Q: What does DFT (LDA) give for Pt1 S2 Ta1 Te2 (P3m1, no. 156) (remark: doubtful: it includes the strain energy of another functional's geometry)?
A: The heat of formation is -0.52 eV atom⁻¹.

Task: estimate the MACE-MPA-0 (machine-learned potential) result for WPt5 (P4/mmm).
Answer: heat of formation -0.16 eV atom⁻¹

Task: estimate the DFT (r2SCAN) result for the hafnium zirconium selenide Hf₃ZrSe₈ (R3̄m, no. 166) (remark: doubtful: it includes the strain energy of another functional's geometry).
Answer: heat of formation -1.56 eV atom⁻¹

Task: estimate the SCAN result for MnCo2Ni5 (Cmmm) (remark: doubtful: it includes the strain energy of another functional's geometry).
Answer: heat of formation -0.06 eV atom⁻¹

Task: estimate the PET-MAD-S 1.6+D3(BJ) (machine-learned potential) result for As3 Ga7 P2 Sb2 (Cm, no. 8).
Answer: heat of formation -0.36 eV atom⁻¹

Q: What does hybrid DFT (HSE06) give for P1 Pd6 Te2 (I4mm, no. 107)?
A: The heat of formation is -0.38 eV atom⁻¹.

Task: estimate the SevenNet-l3i5 (machine-learned potential) result for PdAu₄ intermetallic (Immm, no. 71).
Answer: heat of formation -0.05 eV atom⁻¹

Q: What does DFT (PBEsol) give for ZrPd2PtSi4 (Pm)?
A: The heat of formation is -0.61 eV atom⁻¹.

Q: What does DFT (r2SCAN) give for ZrCu₄Mg intermetallic (F4̄3m, no. 216)?
A: The heat of formation is -0.16 eV atom⁻¹.

Q: What does DFT (r2SCAN) give for the strontium sulfide SrS₃ (P4̄2₁m, no. 113)?
A: The heat of formation is -1.21 eV atom⁻¹.

Q: What does TM give for Ca2Ir4ZnSi3 (P-4m2)?
A: The heat of formation is -0.75 eV atom⁻¹.

Q: What does DFT (PBEsol) give for LuCu₄ intermetallic (I4/m, no. 87)?
A: The heat of formation is -0.13 eV atom⁻¹.